DFT results

* Ti2HfCN2 (Imm2), neutral N vacancy (site 2 of 2), 30-atom cell: LAK density of states within about 0.4 eV of the Fermi level 0.339 states/eV per atom
* potarite (PdHg) (P4/mmm): DFT-LDA density of states within about 0.4 eV of the Fermi level 0.306 states/eV per atom
* Ti3Ir3GeSi2 (P3): r2SCAN meta-GGA density of states within about 0.4 eV of the Fermi level 0.600 states/eV per atom
* vacancy-ordered double perovskite Cs2MoCl6 (Fm-3m), neutral Mo vacancy, 36-atom cell: DFT (PBEsol) density of states within about 0.4 eV of the Fermi level 0.676 states/eV per atom, spin polarisation near the Fermi level 48.20 %, net spin moment of the cell 2.398 μB, largest spin moment on one atom 0.732 μB